Simulation summary

tetragonal MgAu₄Ca₅ (P4/mmm), uniaxial strain ∥ [001]: -1.2% by r2SCAN meta-GGA => lattice constant a 3.662 angstrom, cell parameter along the c axis 18.57 angstrom, calculated density 6.751 g/cm^3, average nearest-neighbour interatomic distance 3.141 angstrom, min. Au–1NN distance 3.082 angstrom, maximum distance from Au to its first-shell neighbors 3.163 angstrom
C6H4Br2O2Se (Pc), at 2 GPa by HSE06+D3(BJ) (remark: doubtful) => mh* (harmonic average over directions) 5.308 mₑ
Cd5Hg3Se6Te2 (R3m) by r2SCAN meta-GGA => formation energy from the elements -0.51 eV atom⁻¹
trigonal AlSiO₃ (P3̄1m), +1.5% equibiaxial strain in (0001) by vdW-DF2 => mh* (harmonic average over directions) 0.948 mₑ, energy difference ΔE with respect to the unstrained lattice 5.769 meV/atom, avg. in-plane stress (+ = tension) 5.088 GPa
monoclinic Ni₂VS₆ (C2/m) by rVV10 (remark: without LO-TO splitting) => maximum zone-center phonon frequency (no LO-TO splitting) 333 cm⁻¹
Ca3ZrTi2O9 (P-3m1) by AM05 => mh* (harmonic average over directions) 1.300 mₑ
MoIr3Mn2 (C2/m) by r2SCAN meta-GGA (remark: not the ground state; doubtful) => D(E) averaged from about 0.2 eV below to about 0.2 eV above EF 0.834 states/eV per atom, spin polarization ratio near the Fermi energy -4.27 %
monoclinic As₆S₂Te₇ (C2/m) by r²SCAN+D3(BJ) => calculated density 5.846 g/cm^3, average nearest-neighbour interatomic distance 2.647 angstrom, lattice constant a 19.94 angstrom, lattice constant b 3.965 angstrom, cell parameter along the c axis 13.21 angstrom, conventional unit-cell parameter β 130.1 deg